Computed values

W2Al4Si (tungsten aluminum silicide) in No. 10, (31-1)-oriented surface; r2SCAN; E_surf 2.00 J m⁻²
CuNi2CrO6 (copper nickel chromium oxide) in No. 2; r2SCAN+U; ρ_calc 5.18 g/cc; formation energy ΔE_cp relative to the most competing phases 37 meV atom⁻¹
Ga2GeO5 in No. 59; r2SCAN+U; formation energy from the elements -2.04 eV per atom
FeF3 (iron(III) fluoride) in No. 63; r2SCAN+U; modulus of rigidity 37 GPa; elastic modulus 92 GPa
LaPd6Si3 (lanthanum palladium silicide) in No. 63; r2SCAN; net magnetic moment μ 0.00 μB per atom
Sn2(PO4)F in No. 2; r2SCAN+rVV10; average volume per atom 15.9 Å3/atom
AlPO4 in I41/amd, (101) surface; r2SCAN; ionization potential 7.35 eV
TiTa3C (titanium tantalum carbide) in No. 38; r2SCAN; net magnetic moment μ 0.00 μB per atom
Cd2InSbTe2 in Imm2, (132) surface; r2SCAN; E_surf 0.33 J m⁻²
Ca2Pd5Au2Bi in P4/mbm; r2SCAN; formation energy from the elements -0.58 eV per atom
Nb3C (niobium carbide) in No. 11; r2SCAN; net magnetic moment μ 0.00 μB per atom
Na4MgWO6 in C2, (131) surface; r2SCAN+rVV10; E_surf 0.96 J m⁻²
Be3As2 (beryllium arsenide) in No. 122; HSE06; computed bandgap 1.11 eV
Cu2RuO5 (copper ruthenium oxide) in No. 2; r2SCAN; average volume per atom 10.2 Å3/atom
Co2NbSi (cobalt niobium silicide) in No. 139; r2SCAN; formation energy from the elements -0.32 eV per atom
Cu2NbO4F in C2; r2SCAN; highest magnetic moment on any atom 0.60 Bohr magnetons; saturation magnetisation μ_0M_s 0.00 T; energy gain of the FM state over the most stable alternative spin configuration -44 meV per magnetic atom
Mg3Ta2N4 (magnesium tantalum nitride) in No. 11; r2SCAN; ρ_calc 7.84 g/cc; formation energy ΔE_cp relative to the most competing phases 41 meV atom⁻¹; cohesion energy 5.64 eV per atom; N(E_F) 0.10 per eV per atom
TlPd2O3 (thallium palladium oxide) in No. 166; r2SCAN; formation energy from the elements -0.59 eV per atom
Zr9C (zirconium carbide) in No. 63; r2SCAN; average volume per atom 21.5 Å3/atom
ScIn3Se6 (scandium indium selenide) in No. 166; r2SCAN+rVV10; net magnetic moment μ 0.00 μB per atom
Ca3Ti3Cu4 intermetallic in No. 51; r2SCAN; average volume per atom 21.1 Å3/atom
Ti2Nb3Te4 in C2/m; r2SCAN; modulus of rigidity 47 GPa; elastic modulus 117 GPa
β-TaON in P21/c; HSE06; computed bandgap 3.17 eV [observed: band gap = 2.4 eV (powder, metal-loaded photocatalyst)]
Zn4Te3Se in Pmn21; r2SCAN; average volume per atom 27.0 Å3/atom
CsFeO2 (cesium iron oxide) in No. 5; r2SCAN+U; net magnetic moment μ 0.00 μB per atom
AcMnGa3 in Pm-3m; SCAN; ρ_calc 7.72 g/cc; N(E_F) 0.26 per eV per atom
Cr3Ir4MoO20 (chromium iridium molybdenum oxide) in No. 1, (001)-oriented surface; r2SCAN; E_surf 0.93 J m⁻²
CuMn3O4 (copper manganese oxide) in No. 65; r2SCAN+U; K_0 150 GPa
FeGeSi(311) in No. 64, spin polarization neglected; r2SCAN; E_surf 1.65 J m⁻²
AlRuVO5 (aluminum ruthenium vanadium oxide) in No. 13; r2SCAN+U; average volume per atom 9.6 Å3/atom
KSrNbMoO6 in No. 70, double counting: following, bands: r2scan, kelvin: 600; r2SCAN+DMFT at 600 K, paramagnetic; DMFT-calculated electronic gap of the paramagnet 0.0 eV; maximum single-axis long-lived local moment of the paramagnetic phase from DMFT 0.82 Bohr magnetons; maximum instantaneous local moment along a single axis (DMFT) 1.82 Bohr magnetons
Sn4As2Se in R-3m; PET-MAD, harmonic, on a structure that the potential relaxed and DFT didn't; minimum optical mode frequency at Γ from a machine-learning force field (MLFF, imaginary modes negative) 38 cm⁻¹; MLIP highest zone-center phonon frequency without the non-analytical correction 172 cm⁻¹; minimum phonon frequency over cell-doubling q-points with a machine-learned interatomic potential (negative values denote imaginary frequencies) 14 cm⁻¹; imaginary soft-mode frequency from an ML potential (most negative value, 0 if none) 0 cm⁻¹; highest phonon wavenumber calculated with a machine-learning force field 173 cm⁻¹; mean phonon frequency ⟨ω⟩ (MLIP) 95 cm⁻¹